According to a dielectric-dependent hybrid with spin–orbit coupling, the NaSbO3/PbTiO3 heterojunction on a (001) NdGaO3 substrate has a band offset VBM(first layer) − VBM(second layer) of -2.19 eV, a calculated energy gap of the first layer of 3.60 eV and a calculated energy gap of the second layer of 2.31 eV.

According to a dielectric-dependent hybrid with spin–orbit coupling, the CaSnO3/PbZr0.25Sn0.75O3 heterojunction on a (001) NdScO3 substrate has a band offset VBM(first layer) − VBM(second layer) of -1.22 eV, a calculated energy gap of the first layer of 4.69 eV and a calculated energy gap of the second layer of 3.37 eV.